Simulation summary

We ran r2SCAN on Ba2Pt2GaSn3 (Cm, no. 8) and found that its L* value is 72, its CIELAB a* (+ red, − green) is 1, its b* value is 1 and its chroma (C*ab) is 2.

When PtAu6In (Amm2, no. 38) is calculated with r2SCAN, the L* value is 84, the CIELAB a* (+ red, − green) is 2, the b* value is 10 and the chroma (C*ab) is 10.

When Ta2Nb3B6 (Cmmm, no. 65) is calculated with r2SCAN, the L* value is 77, the CIELAB a* (+ red, − green) is 0.00, the b* value is 5 and the chroma (C*ab) is 5.

When Mo2NiP3 (C2/m, no. 12) is calculated with r2SCAN, the L* value is 77, the CIELAB a* (+ red, − green) is -1, the b* value is 4 and the chroma (C*ab) is 5.

When Mg2Rh5GaP2 (P4/mbm, no. 127) is calculated with r2SCAN, the L* value is 77, the CIELAB a* (+ red, − green) is 0.00, the b* value is 4 and the chroma (C*ab) is 4.

When ScCo3GeC (P6/mmm, no. 191) is calculated with r2SCAN, the L* value is 76, the CIELAB a* (+ red, − green) is 5, the b* value is 0.00 and the chroma (C*ab) is 5.

We ran r2SCAN on Mg3In4 (I4/mmm, no. 139) and found that its L* value is 95, its CIELAB a* (+ red, − green) is 0.00, its b* value is 0.00 and its chroma (C*ab) is 0.00.

We ran r2SCAN on La4Ru3C5 (C2/m) and found that its L* value is 73, its CIELAB a* (+ red, − green) is 2, its b* value is 1 and its chroma (C*ab) is 3.

We ran r2SCAN on Ba2Cu3P4 (Ibam, no. 72) and found that its L* value is 69, its CIELAB a* (+ red, − green) is -3, its b* value is 0.00 and its chroma (C*ab) is 3.

When Mg3AuIn (C2/m) is calculated with r2SCAN, the L* value is 88, the CIELAB a* (+ red, − green) is -2, the b* value is -2 and the chroma (C*ab) is 3.

We ran r2SCAN on Ta4Ir (I4/m, no. 87) and found that its L* value is 82, its CIELAB a* (+ red, − green) is -1, its b* value is 3 and its chroma (C*ab) is 3.

When MgZn6Ga8 (R-3, no. 148) is calculated with r2SCAN, the L* value is 94, the CIELAB a* (+ red, − green) is -1, the b* value is 1 and the chroma (C*ab) is 1.